crystal  symmetry  case  functional  formation energy E_f [eV]
Hf12Al4C9  P-31m  neutral Al vacancy, Al-rich  r2SCAN  -2.20
Li3TaTe4  P-43m  V_Te^× center, Te-rich  r2SCAN+rVV10  3.28